DFT results

1. vesignieite BaCu3V2O8(OH)2 (#12): hybrid DFT (HSE06) sizes of the largest moments within atomic spheres (Cu) 0.77 μB
2. La2YP2 (#127): r2SCAN+rVV10 shear modulus 42.6 GPa, Young's modulus 107 GPa, Poisson ratio 0.26, density 5.59 g/cm³, hydrostatic bulk modulus 74.3 GPa, universal anisotropy index 0.06
3. RbScSn2F8 (#2): r2SCAN shifted to the HSE06 gap refractive index at 589 nm (at 38° from b) 1.62, refractive index at 589 nm (at 42° from a) 1.68, refractive index at 589 nm (nearly perpendicular to the ab plane) 1.85
4. TlLa2ScO6 (P21/c): r2SCAN shifted to the HSE06 gap onset of direct absorption at 1 per μm 4.73 eV, computed onset above band gap 0.52 eV, onset of direct absorption at 10 per μm 4.89 eV, direct absorption at 589 nm 0.00 per μm, efficiency of an ideal solar cell 0.5 μm thick by direct absorption 0.0 %
5. HfTiGe (#189): DFT (r2SCAN) field gradient Vzz (Hf) -8.13 ×10²¹ V/m², field gradient's asymmetry (Hf) 0.80, quadrupole coupling size (Hf) 663 MHz, highest NQR line (Hf) 132 MHz, field gradient Vzz (Ti) 1.79 ×10²¹ V/m², field gradient's asymmetry (Ti) 0.70
6. SrLaIn (#194): DFT (r2SCAN) resistivity times mean free path along worst axis 254 ×10⁻¹⁶ Ω m²
7. Na3Y2TiTe6 (#12): r2SCAN+rVV10 hole mass (along b) 1.6 m_e, hole mass (at 5° from a) 7.2 m_e, hole mass (at 5° from the normal to the ab plane) 16 m_e
8. NaPaTiO5 (#15): DFT (r2SCAN) electron mass (along c) 9.1 m_e
9. Nb3Ru (#225): DFT (r2SCAN) colour CIELAB (L*) 84, colour CIELAB (a*) 1, colour CIELAB (b*) 1, colour CIELAB (C*) 2
10. KTlZnF4 (#107): DFT (r2SCAN) energy above hull 21 meV/atom, cohesive energy 3.67 eV/atom, density 5.70 g/cm³, formation energy with spin-orbit coupling -2.515 eV/atom
11. Zr2Bi (#12): DFT (r2SCAN) states at the Fermi level 0.46 per eV per atom
12. Cs2KCuF6 double perovskite: DFT (r2SCAN) mean Bader charge (Cs) 0.92 e, mean Bader charge (K) 0.89 e, mean Bader charge (Cu) 1.75 e, mean Bader charge (F) -0.75 e
13. CaPd2AsP (#107): DFT (r2SCAN) states at the Fermi level per eV per atom of its element (Ca 3d) 0.22, states at the Fermi level per eV per atom of its element (Pd 4d) 0.33, states at the Fermi level per eV per atom of its element (As 4s) 0.044, states at the Fermi level per eV per atom of its element (As 4p) 0.37, states at the Fermi level per eV per atom of its element (P 3p) 0.38
14. EuRe2O8 (#164): r2SCAN+rVV10 electrons per atom (filled shells, Eu 5d) 0.8, band centre from the valence band top (filled shells, Eu 5d) -6.77 eV, electrons per atom (filled shells, Eu 4f) 6.8, band centre from the valence band top (filled shells, Eu 4f) -0.15 eV, electrons per atom (filled shells, Re 5d) 3.9, band centre from the valence band top (filled shells, Re 5d) -8.00 eV
15. MgHf4Te8 (#166): r2SCAN+rVV10 unscreened plasma energy of free electrons 2.86 eV, least unscreened plasma energy over polarisations 1.61 eV, lowest plasmon 0.87 eV, width of clear window above plasmon 0.00 eV, sunlight absorbed by an opaque piece 63 %, daylight through a 10 nm film 58 %
16. PbCr3S5 (#12): DFT (r2SCAN) magnetic moment 0.02 μB/atom
17. GdDyO2(OH)2 (#6): DFT (r2SCAN) formation energy -2.84 eV/atom
18. RbSnF3 (#59): r2SCAN+rVV10 shifted to the HSE06 gap onset of direct absorption at 1 per μm 4.72 eV, computed onset above band gap 0.18 eV, onset of direct absorption at 10 per μm 4.74 eV, direct absorption at 589 nm 0.00 per μm, efficiency of an ideal solar cell 0.5 μm thick by direct absorption 0.0 %
19. Cs2Li14Pb3O14 (#71): DFT (r2SCAN) electrons per atom (filled shells, Cs 5p) 5.9, band centre from the valence band top (filled shells, Cs 5p) -7.10 eV, electrons per atom (filled shells, Pb 6s) 1.0, band centre from the valence band top (filled shells, Pb 6s) -6.37 eV, electrons per atom (filled shells, Pb 6p) 1.0, band centre from the valence band top (filled shells, Pb 6p) -2.77 eV
20. BaSrGaAl (#38): DFT (r2SCAN) plasma frequency 2.55 eV, rms Fermi velocity 2.95 ×10⁵ m/s, resistivity times mean free path 24.0 ×10⁻¹⁶ Ω m², lowest plasma frequency 1.68 eV, highest plasma frequency 3.10 eV, resistivity times mean free path along best axis 16.3 ×10⁻¹⁶ Ω m²
21. Fe4Ir2InSi (P-4m2): DFT (r2SCAN) interband ε2 (0.5 eV) 67, interband ε2 (0.75 eV) 41, interband ε2 (1 eV) 25, interband ε2 (1.25 eV) 23, interband ε2 (1.5 eV) 23, interband ε2 (2 eV) 23
22. CaPt2Cu3 (P6/mmm): DFT (r2SCAN) plasma frequency 5.49 eV, rms Fermi velocity 7.35 ×10⁵ m/s, resistivity times mean free path 12.5 ×10⁻¹⁶ Ω m², lowest plasma frequency 5.09 eV, highest plasma frequency 6.20 eV, resistivity times mean free path along best axis 10.3 ×10⁻¹⁶ Ω m²
23. Rh3Bi (Pm-3m): DFT (r2SCAN) elastic constant (C11) 301 GPa, elastic constant (C12) 150 GPa, elastic constant (C44) 110 GPa
24. Y8NiZn2 (#12): DFT (r2SCAN) states at the Fermi level per eV per atom of its element (Y 4d) 0.53, states at the Fermi level per eV per atom of its element (Ni 3d) 0.29, states at the Fermi level per eV per atom of its element (Zn 3d) 0.009